Calculated properties

Within HSE06 hybrid DFT, a K interstitial in Si (at the energy minimum of the migration path) (remark: the same calculation in r2SCAN missed its lab check) is found to have a principal value of the isotropic elastic dipole tensor, P, for q = +1 and EF = E_VBM (positive = expansive) of 16.1 eV.